Simulation summary

Crystal  Space group  System  Functional  Remark  Result
hexagonal TaWSe4  P-6m2, No. 187  -  PBEsol  -  density of electronic states g(E) within roughly 0.2 eV on either side of the Fermi level 0.444 states/eV per atom
orthorhombic HfZrCrN3  Imm2, No. 44  pressurized to 4 GPa  PBEsol  doubtful  density of electronic states g(E) within roughly 0.2 eV on either side of the Fermi level 0.416 states/eV per atom
orthorhombic TiNiGe2  Pmn2_1, No. 31  under uniaxial strain of -0.75% in the [100] direction  PBEsol  -  density of electronic states g(E) within roughly 0.2 eV on either side of the Fermi level 0.421 states/eV per atom; strain energy Es 0.461 meV/atom; applied uniaxial stress (σ > 0 for tension) -1.186 GPa
InGaNSb  P3m1  +3% biaxial strain in the (0001) plane  PBE  -  density of electronic states g(E) within roughly 0.2 eV on either side of the Fermi level 0.187 states/eV per atom; half-trace of the in-plane stress tensor (compression negative) 3.286 GPa
NbWS2Se2  -  isolated sheet, uniaxially strained by +1% along a shortest lattice vector  GFN1-xTB (tight binding)  -  density of electronic states g(E) within roughly 0.2 eV on either side of the Fermi level 0.760 states/eV per atom; strain energy Es 0.764 meV/atom; uniaxial stress (tension positive) 0.686 N/m
tetragonal Ca2MnFeSi2  P-4m2, No. 115  -  PBE  -  density of electronic states g(E) within roughly 0.2 eV on either side of the Fermi level 0.574 states/eV per atom; DOS spin polarization near EF -16.02 %; largest local magnetic moment (spin contribution) 2.054 μB
trigonal MnFeCo4Ni2  P3m1, No. 156  biaxially strained by +1% in the (0001) plane  LDA  -  density of electronic states g(E) within roughly 0.2 eV on either side of the Fermi level 1.282 states/eV per atom; DOS spin polarization near EF -20.88 %; largest local magnetic moment (spin contribution) 2.056 μB
tetragonal TaVS5  I4mm, No. 107  pressurized to 4 GPa  WC  -  density of electronic states g(E) within roughly 0.2 eV on either side of the Fermi level 0.526 states/eV per atom
monoclinic Pt3PdSi4  Pm, No. 6  under +2.4% shear between [001] and [100]  WC  -  density of electronic states g(E) within roughly 0.2 eV on either side of the Fermi level 0.233 states/eV per atom
tetragonal DyCeFe2Si2  P4mm, No. 99  -  PBEsol  -  density of electronic states g(E) within roughly 0.2 eV on either side of the Fermi level 1.757 states/eV per atom; DOS spin polarization near EF -58.87 %; largest local magnetic moment (spin contribution) 4.697 μB
rhombohedral RuNi3Sn4  R3, No. 146  -  LDA  -  density of electronic states g(E) within roughly 0.2 eV on either side of the Fermi level 0.452 states/eV per atom
NiCl2  Fm-3m  -  LDA  doubtful  density of electronic states g(E) within roughly 0.2 eV on either side of the Fermi level 0.698 states/eV per atom; DOS spin polarization near EF -88.49 %